Calculated properties

rigid-ion Morse (force field) gives ilmenite-type MnSnO3 (R-3) (-1.5% biaxial strain in the (0001) plane) an energy difference ΔE with respect to the unstrained lattice of 5.340 meV/atom and a half-trace of the in-plane stress tensor (compression negative) of -4.841 GPa.
PET-OMat-S (machine-learned potential) gives AlTi$_6$SiC$_4$ (No. 187) (+2% (0001) biaxial strain) an energy difference ΔE with respect to the unstrained lattice of 11.10 meV/atom and a half-trace of the in-plane stress tensor (compression negative) of 6.911 GPa.
r²SCAN predicts that Zn$_3$Mg$_2$O$_5$ (No. 8) (-1.5% (001) biaxial strain) has an energy difference ΔE with respect to the unstrained lattice of 2.538 meV/atom and a half-trace of the in-plane stress tensor (compression negative) of -2.224 GPa.
MACE-MPA-0 (machine-learned potential) predicts that NbPb$_2$ScO$_6$ (No. 25) (-2% (010) biaxial strain) has an energy difference ΔE with respect to the unstrained lattice of 6.926 meV/atom and a half-trace of the in-plane stress tensor (compression negative) of -4.024 GPa.
PET-OMAD-S (machine-learned potential) predicts that Pb$_2$Nb$_3$Ta$_3$ (No. 155) ((0001) in-plane biaxial strain of +2.4%, no out-of-plane cell relaxation) has an energy difference ΔE with respect to the unstrained lattice of 20.65 meV/atom and a half-trace of the in-plane stress tensor (compression negative) of 6.922 GPa.
r²SCAN gives Sn$_2$GeTe$_3$ (No. 164) (-1% [0001] uniaxial strain) (remark: doubtful) an energy difference ΔE with respect to the unstrained lattice of 0.515 meV/atom.
rev-vdW-DF2 predicts that PbO (Pmn21) (+1.6% biaxial strain in the (010) plane) has an energy difference ΔE with respect to the unstrained lattice of 1.736 meV/atom and a half-trace of the in-plane stress tensor (compression negative) of 1.096 GPa.
vdW-DF-cx predicts that AgSbCl$_4$ (No. 12) (+1% (100) biaxial strain) has an energy difference ΔE with respect to the unstrained lattice of 0.588 meV/atom and a half-trace of the in-plane stress tensor (compression negative) of 0.340 GPa.
GGA-PBEsol predicts that Cd$_2$As$_3$I (No. 15) ((001) in-plane biaxial strain of +4.5%, no out-of-plane cell relaxation) (remark: doubtful) has an energy difference ΔE with respect to the unstrained lattice of 31.89 meV/atom.
AM05 gives Al$_2$PSb (No. 160) (+1% (0001) biaxial strain) an energy difference ΔE with respect to the unstrained lattice of 2.036 meV/atom and a half-trace of the in-plane stress tensor (compression negative) of 1.332 GPa.
GGA-PBEsol gives CdZnSi2O6 (R3) (-3% uniaxial strain along [1-100]) an energy difference ΔE with respect to the unstrained lattice of 8.123 meV/atom and a uniaxial stress σ (positive in tension) of -8.730 GPa.
r²SCAN gives TiSnBa$_2$O$_6$ (No. 123) ((001) in-plane biaxial strain of +1.6%, no out-of-plane cell relaxation) an energy difference ΔE with respect to the unstrained lattice of 8.274 meV/atom and a half-trace of the in-plane stress tensor (compression negative) of 5.911 GPa.
EAM (force field) predicts that L12 Ag$_3$Mg (+0.5% (001) biaxial strain) has an energy difference ΔE with respect to the unstrained lattice of 0.123 meV/atom and a half-trace of the in-plane stress tensor (compression negative) of 0.210 GPa.
GGA-PBE predicts that GaInN$_2$ (No. 156) (+2.4% [1$\bar{1}$00] uniaxial strain) has an energy difference ΔE with respect to the unstrained lattice of 4.480 meV/atom and a uniaxial stress σ (positive in tension) of 4.417 GPa.
rigid-ion Morse (force field) predicts that tetragonal calcium titanium trioxide perovskite (-2.4% (001) biaxial strain) has an energy difference ΔE with respect to the unstrained lattice of 12.20 meV/atom and a half-trace of the in-plane stress tensor (compression negative) of -7.494 GPa.
rev-vdW-DF2 gives SiH (No. 164) (-3% (0001) biaxial strain) an energy difference ΔE with respect to the unstrained lattice of 13.48 meV/atom and a half-trace of the in-plane stress tensor (compression negative) of -4.493 GPa.
PET-OMAD-S (machine-learned potential) predicts that MoNb (No. 65) ([010], [100] shear strain component = +2.25%) has an energy difference ΔE with respect to the unstrained lattice of 1.067 meV/atom and a σ$_{shear}$ of 0.921 GPa.
optB88-vdW predicts that ZrHfSi$_2$O$_8$ (No. 119) (-1.5% (001) biaxial strain) has an energy difference ΔE with respect to the unstrained lattice of 6.250 meV/atom and a half-trace of the in-plane stress tensor (compression negative) of -6.287 GPa.
rSCAN gives wurtzite gallium mononitride (-0.5% (0001) biaxial strain) an energy difference ΔE with respect to the unstrained lattice of 0.968 meV/atom and a half-trace of the in-plane stress tensor (compression negative) of -2.338 GPa.
GGA-PBE gives HfPtSi (F-43m) (+1% biaxial strain in the (110) plane) an energy difference ΔE with respect to the unstrained lattice of 3.102 meV/atom and a half-trace of the in-plane stress tensor (compression negative) of 2.629 GPa.
GFN1-xTB (tight binding) gives Ga$_2$AlIn$_3$P$_6$ (No. 157) (+2% (0001) biaxial strain) an energy difference ΔE with respect to the unstrained lattice of 8.049 meV/atom and a half-trace of the in-plane stress tensor (compression negative) of 2.621 GPa.
PBE+D3(BJ) gives HfSeS (No. 164) (-1.5% (0001) biaxial strain) an energy difference ΔE with respect to the unstrained lattice of 4.535 meV/atom and a half-trace of the in-plane stress tensor (compression negative) of -2.121 GPa.
r²SCAN gives Ga2AlAs2Sb (Imm2) (+2.25% uniaxial strain along [100], other dimensions held) an energy difference ΔE with respect to the unstrained lattice of 4.685 meV/atom and a uniaxial stress σ (positive in tension) of 2.717 GPa.
rev-vdW-DF2 gives TaMo (R-3m) (+1.5% biaxial strain in the (0001) plane) (remark: doubtful) an energy difference ΔE with respect to the unstrained lattice of 7.458 meV/atom.